At the PBEsol level, Co1 Fe1 in Amm2, #38 ((100) biaxial strain, ε = -1.2%) shows a longest distance from Co to its first shell of neighbours of 2.426 Å and a strain normal to the (100) plane of 0.886 %.
According to PBEsol, Co3 Cu3 V2 in C2/m, #12 (under uniaxial strain of -1.5% in the [001] direction) has a longest distance from Co to its first shell of neighbours of 2.655 Å.
According to PBEsol, orthorhombic dicobalt phosphide ((100) biaxial strain, ε = +2.4%) has a longest distance from Co to its first shell of neighbours of 2.989 Å and a strain normal to the (100) plane of -3.459 %.
According to PBEsol, Co1 Fe2 in Fmmm, #69 has a longest distance from Co to its first shell of neighbours of 2.425 Å.
According to PBE, FeCo2Pt in Cm (-1.5% uniaxial strain along [001]) has a longest distance from Co to its first shell of neighbours of 2.750 Å and a mean transverse strain of 0.421 %.
At the PBEsol level, Ti2Ta2NbCo5 in P4/mmm (-3% biaxial strain in the (110) plane) (remark: doubtful) shows a longest distance from Co to its first shell of neighbours of 2.901 Å.
According to PBEsol, B2 Co1 Fe1 Ni2 in Fmm2, #42 (under uniaxial strain of -1.2% in the [010] direction) has a longest distance from Co to its first shell of neighbours of 2.666 Å and a mean transverse strain of 0.381 %.
At the LDA level, Co2 Si2 Ti1 V1 in P2_1/m, #11 ((001) biaxial strain, ε = +2%) shows a longest distance from Co to its first shell of neighbours of 2.310 Å and a strain normal to the (001) plane of -1.498 %.
At the PBEsol level, Al3 Co1 Cu3 in Imm2, #44 ((100) biaxial strain, ε = +1.5%) shows a longest distance from Co to its first shell of neighbours of 2.738 Å.
According to PBEsol, Co1 Fe1 Ni1 Pt1 in Pmmm, #47 ((010) biaxial strain, ε = -1.6%) has a longest distance from Co to its first shell of neighbours of 2.582 Å and a strain normal to the (010) plane of 1.890 %.
At the PBEsol level, Co1 Pd1 Si2 in P2_1, #4 ((001) biaxial strain, ε = -1%) shows a longest distance from Co to its first shell of neighbours of 2.869 Å and a strain normal to the (001) plane of 1.388 %.
According to PBEsol, Co1 Cs2 Se2 in Ibam, #72 ((100) biaxial strain, ε = +1.6%) (remark: not the ground state) has a longest distance from Co to its first shell of neighbours of 2.409 Å and a strain normal to the (100) plane of -1.241 %.